Within PET-MAD-S 1.6 (machine-learned potential), W3MoSe6Te2 (space group Pmm2) (remark: doubtful: it includes the strain energy of another functional's geometry) is found to have a ΔH_f of -0.5 eV atom⁻¹.
TiNbAlC (space group P-6m2, #187) was studied in SevenNet-0 (machine-learned potential), where its G_VRH equals 56.25 GPa, its VRH Young's modulus equals 149.5 GPa, its largest normal-mode wavenumber at the simulation cell's Brillouin-zone center equals 615.5 cm^-1, its energy relative to the P-3m1 ordering with 0% unlike pairs equals -0.063 meV per atom, its Poisson's ratio ν_H in the Hill approximation equals 0.329 and its polycrystalline longitudinal elastic wave velocity v_l equals 6.523 km s⁻¹.
Rb4Al5In (space group Imm2) (+2% biaxial strain in the (001) plane) was studied in hybrid DFT (HSE06), where its computed band gap E_g equals 0.4 eV.
Within PBEsol+DMFT, Zr2RuPt3Si4 (space group P-4m2, #115) (external pressure of 20 GPa) is found to have a computed band gap E_g of 0.0 eV.